Co-Pd compound CoPd5 (Cmmm), ↑↑↓ spin order by r2SCAN-L → net magnetization 0.23 μB per atom